Calculated properties

formula; symmetry; case; method; calculated E_g [eV]; measured
ordered Ga0.75Al0.25As; No. 156; +1% (0001) biaxial strain; PBE0@PBE; 1.9; Ga0.75Al0.25As (alloy, F-43m): band gap 1.81 eV (film, 300 K, direct, reflectivity)